{"formula": "interfacial Pd at coincident Cu(001)/TiN(001)", "case": "most stable site, one solute atom per 0.83 nm², matched at 13:9 surface cells, rotated by 33.7°, TiN strained by 1.5% and 1.5%", "xc": "r2SCAN", "remark": "an idealized interface, with no sites tried inside the TiN", "minimum Pd-Cu distance from the solute [Å]": 2.54, "net atomic charge of the Pd solute (Bader) [e]": -0.32, "V_Voronoi of the Pd solute [Å^3]": 13.8}